First-principles data

## HfS4V (space group C2/m)
PBE results
magnetic moment per atom: 0.17 μB per atom

## Ga4AlAsPSb3 (space group Cm), +1.5% uniaxial strain along [001]
PBE+D4 results
remark: doubtful: it includes the strain energy of another functional's geometry
energy difference ΔE with respect to the unstrained lattice: 4.791 meV/atom

## β-AsLiO5V, uniaxial strain ε = -0.75% along [100]
PBE results
magnetic moment per atom: 0.12 μB per atom

## Ba3SrMo4O16 (space group P1), +1.5% biaxial strain in the (010) plane, other dimensions held
PBEsol results
energy difference ΔE with respect to the unstrained lattice: 3.255 meV/atom
average in-plane stress (tensile positive): 2.105 GPa

## Si4Ti3Zr (space group Pm), +0.75% shear deformation between [001] and [010]
PET-OMat-S (machine-learned potential) results
energy difference ΔE with respect to the unstrained lattice: 0.381 meV/atom
shear stress component: 1.034 GPa

## Ge2O6Sn (space group C222)
RPBE results
remark: doubtful
reciprocal of the direction-averaged inverse hole effective mass: 3.863 mₑ

## TiSiC2 (space group P3m1), -3% uniaxial strain along [0001]
r2SCAN results
calculated E_gap: 1.51 eV

## CuBiOTe (space group P4/nmm)
PET-OMAD-S (machine-learned potential) results
average volume per atom: 19.1 A^3/atom